First-principles data

Q: What does HSE06 give for NaSCN·2H2O [P-1]?
A: The calculated E_gap is 5.6 eV.

Task: estimate the r²SCAN result for Ir6Co5V [Immm, #71].
Answer: calculated E_gap 0.0 eV

Task: estimate the r²SCAN result for NaC2O3N2H3 [P21/m, #11].
Answer: calculated E_gap 2.3 eV

Q: What does HSE06 give for PdNaCsAs2 [Cmcm, #63]?
A: The calculated E_gap is 1.4 eV.

Task: estimate the r²SCAN result for Fe2Mn2VTaGe2 [P-4m2, #115].
Answer: calculated E_gap 0.0 eV

Q: What does HSE06 give for C18H4Cl4N4S4 [P-1, #2]?
A: The calculated E_gap is 1.8 eV.

Task: estimate the HSE06 result for double perovskite TaAlSr2O6.
Answer: calculated E_gap 5.2 eV

Task: estimate the r2SCAN+U result for TaCoFrO2F4 [C2, #5].
Answer: calculated E_gap 3.5 eV